Computed values

Within DD-PBE0, fluorine substituting for oxygen in amorphous InGaZnO4 generated with a cooling rate of 270 K/ps (O site, original bond lengths Ga–O 1.84 Å, Zn–O 1.98 and 2.15 Å, In–O 2.20 Å) (remark: a learned potential made the glass; not checked against measurements; one site in one model) is found to have an E_CBM - E(-/+) of 0.00 eV.